DFT results

r2SCAN+rVV10 with HSE06 band edges run on InSb(110) (F-43m) on an AlF3(01-12) (R-3c) substrate finished: valence offset (film less substrate) = 7.70 eV, conduction offset (film less substrate) = -2.96 eV
r2SCAN+rVV10 with HSE06 band edges run on AlAs(110) (F-43m) on a CdGeAs2(100) (I-42d) substrate finished: valence offset (film less substrate) = -0.45 eV, conduction offset (film less substrate) = 1.07 eV
r2SCAN+rVV10 with HSE06 band edges run on Cm ScAl3N4(010) [wurtzite (11-20)] on Fd-3m Ge(110) finished: valence offset (film less substrate) = -2.95 eV, conduction offset (film less substrate) = 1.42 eV
r2SCAN+rVV10 with HSE06 band edges run on MoSe2(0001) (P63/mmc) on a CdZnTe2(100) (P-4m2) [zincblende (110)] substrate finished: valence offset (film less substrate) = -0.03 eV, conduction offset (film less substrate) = -0.16 eV